- shorted SrRuO₃(001)/PbTiO₃(001)/SrRuO₃(001) MFM stack (tetragonal P4mm ferroelectric, SrO electrode termination), abrupt interfaces, cubic perovskite SrRuO₃ strained to match a single-domain, TiO₂-terminated film of 17 cation planes, biaxial film strain -1%: spin-polarized r2SCAN+rVV10 on geometries relaxed without spin (remark: the same calculation in r2SCAN+rVV10 missed its lab check; sensitive to spin; carriers spilled into the film in r2SCAN+rVV10, so barriers and fields reflect a pinned band edge, not the interface; includes any change in the interface's bonding) change in electron Schottky barrier height on polarization reversal (P away from minus toward the electrode) 1.51 eV
- oxygen vacancy (V_O) in amorphous indium gallium zinc oxide with In:Ga:Zn = 1:3:2, 168-atom model no. 6: r2SCAN + transition-state theory (remark: a learned potential made the glass; not checked against measurements) trap-limited defect diffusivity at 100 °C as log10(D in cm²/s), EF at the CBM, trapping in charge state 0 -26.2, trap-limited defect diffusivity at 200 °C as log10(D in cm²/s), EF at the CBM, trapping in charge state 0 -21.3, trap-limited defect diffusivity at 300 °C as log10(D in cm²/s), EF at the CBM, trapping in charge state 0 -18.1, trap-limited defect diffusivity at 400 °C as log10(D in cm²/s), EF at the CBM, trapping in charge state 0 -15.8
- a-InGaZnO₄ obtained at a quenching rate of 3 K ps⁻¹, Ga atom (with a share of the trapped electrons; neighbours O at 1.88, 1.90 and 1.91 Å; nearest metal In at 2.66 Å; 3.06 Å from the defect) at interstitial H (charge -1; as a hydroxyl; nearest metals Ga at 2.4 Å, Zn at 2.5 Å, Zn at 2.9 Å, Zn at 2.9 Å and Ga at 3.1 Å): LAK on r2SCAN geometries (remark: such values missed their lab check; a learned potential made the glass; metals trap two of the electrons, and in HSE06 such forms are almost never as stable as charge +1) ⁷¹Ga quadrupole coupling C_Q (eQV_zz/h) 28.7 MHz, asymmetry ηQ of the quadrupole coupling tensor 0.12
- amorphous ternary oxide containing indium and zinc in a mole ratio of 1 to 3, Zn atom (neighbours O at 1.90, 1.95, 2.03 and 2.14 Å; H at 2.02 Å; nearest metal Zn at 2.83 Å; 2.02 Å from the defect) at interstitial H (charge 0; as H on metal; nearest metals Zn at 1.7 Å, Zn at 2.0 Å, Zn at 2.0 Å, Zn at 2.7 Å and Zn at 3.1 Å): r2SCAN (remark: a learned potential made the glass; the structure isn't a minimum in HSE06; this form is never the stable one in HSE06) s contribution to the local spin moment in the PAW sphere -0.005 electrons, l = 1 projected spin population in the atom's PAW augmentation sphere -0.005 electrons, atomic d spin population ρd within the PAW radius 0.018 electrons